At the B2GP-PLYP-D3(BJ)//ωB97X-D3(BJ) level, the gas-phase dissociative electron attachment e⁻ + GaH2(OiPr) → GaH(OiPr) + H⁻ (remark: not checked against measurements) shows a minimum energy thermochemically required for the reaction at 0 K of 2.80 eV.

According to ωB97M-V//ωB97X-D3(BJ), the gas-phase dissociative ionization e⁻ + Mg(vinyl)2 → Mg(vinyl)⁺ + C2H3 + 2 e⁻ (remark: not checked against measurements) has a minimum energy thermochemically required for the reaction at 0 K of 9.76 eV.

According to ωB97M-V//ωB97X-D3(BJ), the gas-phase ion-pair formation e⁻ + Si(NMe2)4 → Si(NMe2)3⁺ + NMe2⁻ + e⁻ (remark: not checked against measurements) has a minimum energy thermochemically required for the reaction at 0 K of 8.63 eV.

According to r2SCAN-D4//ωB97X-D3(BJ), the gas-phase dissociative ionization e⁻ + GeF2Cl2 → GeFCl2 + F⁺ + 2 e⁻ (remark: not checked against measurements) has a minimum energy thermochemically required for the reaction at 0 K of 22.59 eV.

At the r2SCAN-D4//ωB97X-D3(BJ) level, the gas-phase dissociative ionization e⁻ + AlCl3(SMe2) → AlCl2(SMe2)⁺ + Cl + 2 e⁻ (remark: not checked against measurements) shows a minimum energy thermochemically required for the reaction at 0 K of 11.24 eV.

According to ωB97M-V//ωB97X-D3(BJ), the gas-phase dissociative electron attachment e⁻ + Si(O)HMe → SiHMe + O⁻ (remark: not checked against measurements) has a minimum energy thermochemically required for the reaction at 0 K of 4.93 eV.

At the ωB97M-V//ωB97X-D3(BJ) level, the gas-phase dissociative electron attachment e⁻ + InMe(OMe)2 → InMe(OMe) + OCH3⁻ (remark: not checked against measurements) shows a minimum energy thermochemically required for the reaction at 0 K of 1.59 eV.

At the ωB97M-V//ωB97X-D3(BJ) level, the dissociative (e,2e) ionization of gas-phase Cr(PF3) to PF3⁺ and neutral Cr (remark: not checked against measurements) shows a minimum energy thermochemically required for the reaction at 0 K of 11.38 eV.

At the ωB97M-V//ωB97X-D3(BJ) level, the gas-phase dissociative electron attachment e⁻ + AlMe3(SMe2) → AlMe3⁻ + Me2S (remark: not checked against measurements) shows a minimum energy thermochemically required for the reaction at 0 K of 0.90 eV.

At the PBE0-D3(BJ)//ωB97X-D3(BJ) level, the gas-phase dissociative electron attachment e⁻ + PGMEA → CH3OCH2CHCH3⁻ (as loosely held pieces) + OAc (parent molecule: 1-methoxy-2-propyl acetate) (remark: not checked against measurements) shows a minimum energy thermochemically required for the reaction at 0 K of 2.63 eV.

According to ωB97M-V//ωB97X-D3(BJ), the gas-phase dissociative electron attachment e⁻ + RhMeF2 → RhMeF⁻ + F (remark: not checked against measurements) has a minimum energy thermochemically required for the reaction at 0 K of 1.93 eV.

At the r2SCAN-D4//ωB97X-D3(BJ) level, the gas-phase dissociative electron attachment e⁻ + InMe2(NCO) → InMe(NCO) + CH3⁻ (remark: not checked against measurements) shows a minimum energy thermochemically required for the reaction at 0 K of 2.51 eV.

At the B2GP-PLYP-D3(BJ)//ωB97X-D3(BJ) level, the gas-phase dissociative ionization e⁻ + Te(NHMe)2 → Te(NHMe) + NHMe⁺ (rearranged) + 2 e⁻ (remark: not checked against measurements) shows a minimum energy thermochemically required for the reaction at 0 K of 7.96 eV.

According to CCSD(T)//ωB97X-D3(BJ), gas-phase negative ion formation via e⁻ + SiCl2(NH3) → SiCl(NH3) + Cl⁻ (remark: not checked against measurements) has a minimum energy thermochemically required for the reaction at 0 K of 0.90 eV.

At the ωB97M-V//ωB97X-D3(BJ) level, the EI fragmentation (CF3)2CHOH + e⁻ → [CF3]⁺ + CF3CHOH + 2e⁻ (gas phase) (parent molecule: hexafluoroisopropanol) shows a minimum energy thermochemically required for the reaction at 0 K of 12.76 eV.

According to ωB97M-V//ωB97X-D3(BJ), the gas-phase dissociative ionization e⁻ + EtCOOH → CH3CHC(O)OH⁺ + H + 2 e⁻ (parent molecule: propionic acid) has a minimum energy thermochemically required for the reaction at 0 K of 12.38 eV.